Calculated properties

HSE run on 3C-SiC (space group F-43m), S on Si's site next to a vacancy of Si, in the lowest form on its migration path (remark: not checked against measurements) finished: relaxation volume (charge 0) = -2.3 Å³